Simulation summary

Rb2PbZnF6 (space group Fm-3m)
functional: BEEF-vdW
m$_{e}$*: 0.68 mₑ

ordered Cs$_{0.5}$Rb$_{1.5}$PdH$_{4}$ (space group P$\bar{4}$)
functional: SOGGA
m$_{e}$*: 1.03 mₑ

RbScC₂S₅O (space group P1)
functional: mBEEF
remark: doubtful
m$_{e}$*: 1.48 mₑ

GaLaLi$_{2}$O$_{4}$ (space group I$\bar{4}$2m)
functional: HSEsol
m$_{e}$*: 0.48 mₑ

AsFSe$_{5}$ (space group P1)
functional: HSE06+D3(BJ)
remark: doubtful
m$_{e}$*: 0.73 mₑ

Ba$_{2}$InO$_{6}$P (space group Fm$\bar{3}$m)
functional: OFR2
m$_{e}$*: 0.18 mₑ

LaMgNS (space group R3m)
functional: DFT-PBEsol
m$_{e}$*: 0.62 mₑ

tricalcium tungstate (space group C2/m)
functional: DFT-r2SCAN
remark: doubtful
m$_{e}$*: 1.19 mₑ

Br$_{5}$Cs$_{2}$MoO (space group I4mm)
functional: DFT-r2SCAN
m$_{e}$*: 1.75 mₑ

CdCl$_{6}$RhTl (space group P312)
functional: DFT-PBEsol
m$_{e}$*: 1.08 mₑ

Ag2ZnZrTe4 (space group I-4)
functional: DFT-PBEsol
m$_{e}$*: 0.48 mₑ

ordered Cs$_{0.5}$K$_{0.5}$S (space group Imm2)
functional: DFT-PBEsol
m$_{e}$*: 0.73 mₑ

Ca2CdSeO6 (space group R-3)
functional: DFT-PBEsol
m$_{e}$*: 0.50 mₑ

ordered MgSe$_{0.125}$S$_{0.125}$Te$_{0.75}$ (space group Pm)
functional: PBEsol+D3(BJ)
m$_{e}$*: 0.19 mₑ

In2Si2TeS5 (space group Cm)
functional: rVV10
m$_{e}$*: 0.16 mₑ

HgSe$_{6}$Zn$_{5}$ (space group P3m1)
functional: DFT-r2SCAN
m$_{e}$*: 0.10 mₑ

BaO$_{3}$Pd (space group P6$_{3}$mc)
functional: DFT-PBEsol
m$_{e}$*: 1.49 mₑ

F$_{6}$HfZn (space group R$\bar{3}$)
functional: DFT-r2SCAN
m$_{e}$*: 0.57 mₑ

TiSi5C6 (space group P3m1)
functional: HISS
m$_{e}$*: 1.00 mₑ

BaPbSe$_{2}$ (space group P6$_{3}$/mmc)
functional: DFT-r2SCAN
m$_{e}$*: 0.25 mₑ

kesterite copper cadmium germanium sulfide (space group I$\bar{4}$)
functional: PBEsol+D3
m$_{e}$*: 0.09 mₑ

H$_{4}$NNaS$_{4}$W (space group I$\bar{4}$)
functional: r²SCAN+D3(BJ)
m$_{e}$*: 0.86 mₑ

As$_{2}$SbSr (space group C2/m)
functional: DFT-r2SCAN
remark: doubtful: the gap is so narrow that the bands may be inverted
m$_{e}$*: 0.31 mₑ

ordered YInSe$_{1.5}$S$_{1.5}$ (space group P1)
functional: DFT-PBEsol
m$_{e}$*: 0.32 mₑ

ClO$_{2}$PbSc (space group I4mm)
functional: DFT-r2SCAN
remark: doubtful
m$_{e}$*: 1.93 mₑ

ordered PbSe$_{0.5}$S$_{0.25}$Te$_{0.25}$ (space group Pm)
functional: mBEEF
remark: doubtful
m$_{e}$*: 0.53 mₑ

KNa$_{2}$P (space group Fm$\bar{3}$m)
functional: TASK
m$_{e}$*: 0.26 mₑ

Na$_{6}$OTe$_{2}$ (space group Fm$\bar{3}$m)
functional: N12
m$_{e}$*: 0.11 mₑ

O$_{5}$PbTi$_{2}$ (space group Pmmn)
functional: AM05+U
remark: doubtful
m$_{e}$*: 1.48 mₑ

InNaSTe (space group Cc)
functional: DFT-PBEsol
m$_{e}$*: 0.22 mₑ

In2GaAlP3Sb (space group Cm)
functional: r²SCAN+D3(BJ)
m$_{e}$*: 0.13 mₑ

ordered MgSn$_{0.5}$Ge$_{0.5}$O$_{3}$ (space group C2/m)
functional: SCAN+rVV10
m$_{e}$*: 0.29 mₑ